Within DFT (r2SCAN), the point defect Ti_Mo in Mo3Si (space group Pm-3n) is found to have a QTAIM atomic charge q(Ti) of 1.21 e, an atomic magnetic moment of titanium of 0 Bohr magnetons, a defect relaxation volume of -0.1 Å³, a shortest titanium-molybdenum distance of 2.42 Å and a shortest titanium-silicon distance of 2.71 Å.
The P_Si-Ti_Si complex in 4H-SiC (4H polytype, charge +1, on the Si site with 4 C at 1.88 to 1.89 Å, atom: Ti with 4 C at 1.99 to 2.05 Å, part of the defect) was studied in DFT (r2SCAN), where its ground-state partial charge on titanium from Bader analysis equals 1.77 e.
Within r2SCAN on r2SCAN+rVV10 geometries, a Ti atom (bonded to 4 Cl, and to Ge of the surface) of intact adsorbed TiCl4 on Ge(100)-p(2×2) (clean, buckled dimers) (surface coverage 0.78 nm⁻²) (remark: less sure, as electrons probably drifted into a level that the hole pulls down) is found to have a Bader charge on Ti in the core-hole state, including the charge of the hole of 1.50 e and a Bader electrons gained by the adsorbate upon core-hole creation (overestimates the charge transfer) of 0.84.
Within r2SCAN on r2SCAN+rVV10 geometries, a surface Ti atom (bonded to 5 O, and to O of the adsorbate; 1.5 Å below the adsorbate-free surface's top heavy atom) beside intact adsorbed BuPO3H2 on anatase TiO2(001) hydroxylated to 4.7 terminal OH groups/nm² (surface coverage 0.78 nm⁻²) (remark: the real surface's full reconstruction is left out) is found to have a Bader effective charge of titanium in the ground state of 2.37 e and a Bader charge on Ti in the core-hole state, including the charge of the hole of 2.16 e.